Calculated properties

Calculations on MgCuInS₃ (Cm, No. 8) with PBEsol yield a bulk modulus of 68 GPa.